First-principles data

formula; space group; case; theory; remark; result
individual Ti adatom on Ru(0001) at +1.5% (tensile) in-plane biaxial strain; -; -; transition-state theory on RPBE with r²SCAN+rVV10's prefactor; not checked against measurements; "adatom hop rate per path along the easy diffusion direction at 25 °C 4.4e+06 s⁻¹; adatom hop rate per path along the easy diffusion direction at 100 °C 7e+07 s⁻¹; adatom hop rate per path along the easy diffusion direction at 250 °C 1.6e+09 s⁻¹; adatom hop rate per path along the easy diffusion direction at 400 °C 9.4e+09 s⁻¹"
diamond cubic Si; Fd-3m; (Zn_Si–Li_i) defect complex, 0 charge state, S = 1/2, symmetry close to C1; PBEsol on HSE06 geometries; probably depends on the cell's size; "total net spin on lithium atoms 0.01 electrons; total net spin on silicon atoms 0.93 electrons; total net spin on zinc atoms 0.06 electrons"
monoclinic HfO2; P2_1/c; (Sc_Hf–v_O) defect complex, lowest formation energy configuration for each q; DD-r²SCAN; not checked against measurements; "lowest eigenvalue of the elastic dipole tensor in charge state +1, with the Fermi level at the VBM (positive for lattice expansion) -5.3 eV; middle principal elastic dipole moment at charge +1, Fermi level at VBM (sign convention: positive expands the crystal) -0.5 eV; highest principal component of the elastic dipole tensor, P_max (charge state +1, Fermi level at the valence band maximum, positive for expansion of the host) 2.3 eV"
reaction Ir(cod)(Cp)* → Ir(cyclo[CCHCHCHCH])(cod)* + H* on Ir(211) precovered with 5.5 H per nm²; -; 1.82 nm² cell, cod: 1,5-cyclooctadiene; harmonic transition-state theory on RPBE//rev-vdW-DF2; "the barrier may be far too high, as the path may not begin at the reactant's lowest pose; may be too fast, as any rise to the separated fragments isn't counted"; log₁₀ of the reaction probability per gas-surface collision at 300 °C, without blocking by the layer -14.7